According to PET-OMAD-S (machine-learned potential), TaZrGe2 (R-3m) (remark: without LO-TO splitting) has an ω_max(Γ) of 252 1/cm. At the PBEsol level, cubic perovskite CdCsBr3 (remark: without LO-TO splitting) shows an ω_max(Γ) of 155 1/cm. According to PBEsol, Sn2Si (I41/amd) has an average DOS within approximately ±0.4 eV of the Fermi level of 0.430 states/eV per atom, an arithmetic mean of the Voigt and Reuss shear moduli of 36.02 GPa, a Hill Young's modulus EH of 91.43 GPa, an elastic modulus C11 of 122.0 GPa, an elastic modulus C12 of 40.40 GPa and an elastic modulus C13 of 41.76 GPa. At the LDA level, KI (Pm-3m) shows an average electron effective mass of 0.27 m_e. In experiments on KI (Fm-3m), the electron mass is 0.536 m_e (polaron mass, cyclotron resonance). At the PBE level, NbTaN2 (P-6m2) (remark: doubtful) shows an average DOS within approximately ±0.2 eV of the Fermi level of 0.074 states/eV per atom. According to rSCAN, La2PSe (P4/mmm) has an average DOS within approximately ±0.4 eV of the Fermi level of 0.358 states/eV per atom. At the PBEsol level, Ca2BaSb2 (P-3m1) shows a mean atomic volume of 37.6 Å3/atom. At the GW (G0W0 from PBE) level, zinc-blende AlAs (F-43m) shows a theoretical min. direct gap of 2.954 eV. Measurements on AlAs (F-43m) find a smallest direct gap of 3.02 eV (zincblende, 300 K). According to TASK, GeSi3 (P3m1) has a theoretical VBM–CBM gap of 0.91 eV. At the PBE level, Al3P2N (P3m1) shows a mean atomic volume of 17.4 Å3/atom. At the LDA level, SnSi5 (I-4m2) shows a formation enthalpy of 0.09 eV per atom. At the PBEsol level, InScGa2N4 (R-3m) shows a mean atomic volume of 10.6 Å3/atom. At the PBE level, NbCu2Ir (P4/mmm) shows a formation enthalpy of -0.04 eV per atom. At the PBEsol level, L12 AuPd3 (remark: doubtful) shows an average DOS within approximately ±0.4 eV of the Fermi level of 1.363 states/eV per atom. At the PBEsol level, rock-salt LiF (at 6 GPa) shows an a of 3.906 angstrom, a mass density of 2.892 g/cm³, an avg. NN distance rNN of 1.953 angstrom, a d_min(Li–first shell) of 1.953 angstrom, a d_max from Li to its first coordination shell of 1.953 angstrom and a volume change of -6.801 %. Experimentally, LiF (Fm-3m) at ambient pressure has a = 4.017 Å. Experimentally, LiF (NaCl type, Fm-3m) at ambient pressure has a density of 2.64 g/cm³. According to PBEsol, LiLaSi3 (I4mm) (remark: without LO-TO splitting) has an ω_max(Γ) of 499 1/cm.